r²SCAN+rVV10 predicts that BaNa4Sb2 (R-3m, rhombohedral) has an elastic shear modulus of 17 GPa and an elastic modulus (E) of 42 GPa.